Calculated properties

Q: What does r2SCAN+rVV10 shifted to the HSE06 gap give for C₁₁H₁₄ClNO in P1̄?
A: The RI at 589 nm (vibration direction 19° from b) is 1.56, the refractive index for 589 nm light polarised at an angle of 25° to the a-axis is 1.81 and the refractive index n for 589 nm light polarised at 18° to the c axis is 1.92.

Q: What does r2SCAN+U give for YCrO₄ in I4₁22?
A: The Nv at room temperature is 6.2e+20 per cm³, the energy offset ΔE to the next same-spin valence band is 0.00 eV and the magnitude of the VBM offset between spin channels is 2.08 eV.

Q: What does r²SCAN give for La3Mg2Au2Si4 in Immm?
A: The real part of the dielectric function at 633 nm is 7.9 and the Im(ε) at 633 nm is 21.

Q: What does r²SCAN give for Rh₃ZnGa₂ in P4/mmm?
A: The average Bader volume per Rh atom is 16.2 Å³, the average Bader volume per Zn atom is 10.6 Å³ and the average Bader volume per Ga atom is 10.6 Å³.

Task: estimate the r2SCAN+rVV10 result for C₁₅H₂₄N₂O₄ in P1.
Answer: energy separation ΔE to the next valence band 0.23 eV

Task: estimate the r2SCAN+U shifted to the HSE06 gap result for RbMnGaF6 in P312.
Answer: n(E ⊥ c) at 589 nm 1.41 and refractive index nc at 589 nm 1.40

Task: estimate the r²SCAN result for Ti₅MoIr₄ in P4/mmm.
Answer: first-neighbor distance r(Ti–Ir) 2.65 Å and first-neighbor distance r(Ti–Mo) 2.68 Å

Task: estimate the r2SCAN+rVV10 result for Na₃Er₂TmTe₆ in C2/m.
Answer: mh* along b 0.36 m₀, hole eff. mass (a direction) 0.36 m₀ and effective hole mass along the ab-plane normal 2.5 m₀

Q: What does r²SCAN give for GaNbO4 in I41md?
A: The rate of change of the band gap with pressure is 4.6 meV/GPa, the calculated band-gap deformation potential dE_g/d ln V is -1.02 eV, the calculated rate of change of the minimum vertical gap with the natural logarithm of volume is -1.02 eV and the bulk modulus B is 220 GPa.

Q: What does r²SCAN give for La₂Pd₆B in R3̄m?
A: The reflection dip wavelength λ_dip is 430 nm and the minimum reflectance of the dip is 41 %.

Task: estimate the r²SCAN result for Zr₂O in P3̄1m.
Answer: average Zr Bader charge 0.75 e and average O Bader charge -1.49 e

Q: What does r²SCAN give for SrNiGaGe₂ in I4̄m2?
A: The reflectivity at 450 nm is 43 %, the reflectivity at 550 nm is 55 %, the reflectivity at 633 nm is 57 % and the reflectivity at 650 nm is 57 %.